SCAN+rVV10 gives Tl2VF6 (No. 225) (+1.6% uniaxial strain along [111], other dimensions held) a magnetic moment of 0.11 Bohr magnetons per atom.
HISS gives YCo2SiAs (I4mm) a magnetic moment of 0.32 Bohr magnetons per atom.